Simulation summary

DFT-HSE06 run on θ-Al2O3 (C2/m), complex of N on the O site and a H interstitial (N_O–H_i), charge +1, spin 1/2, on the O site with 3 Al at a mean 1.79 Å, about C1 symmetry, nucleus: Al with 5 O at 1.87 to 2.03 Å and 1 N at 1.91 Å, 1.91 Å from the atom with the most spin (remark: this charge is never the stable one; the isotropic part lacks core polarization) finished: smallest-magnitude principal component of A(²⁷Al) = -26.8 MHz, intermediate-magnitude principal component of A(²⁷Al) = -29.0 MHz, principal ²⁷Al hyperfine coupling of largest magnitude = -29.5 MHz
DFT-HSE06 run on wurtzite AlN (P63mc), Zn on Al's site next to a vacancy of N, charge +1, spin 1/2, about Cs symmetry, nucleus: Al with 4 N at 1.84 to 1.90 Å, 3.14 Å from the atom with the most spin (remark: the isotropic part lacks core polarization) finished: smallest-magnitude principal component of A(²⁷Al) = 7.55 MHz, intermediate-magnitude principal component of A(²⁷Al) = 7.58 MHz, principal ²⁷Al hyperfine coupling of largest magnitude = 8.68 MHz